DFT results

PBEsol predicts that IrCoAl2 (Fm-3m, #225) (uniaxial [111] strain of -1%) has a cell length a of 5.838 angstrom, a density of 10.19 g/cm3, a mean nearest-neighbour (NN) spacing of 2.504 angstrom, a minimum first-shell distance around Al of 2.501 angstrom, a largest Al–ligand distance in the first coordination shell of 2.537 angstrom and an average transverse strain of 0.240 %.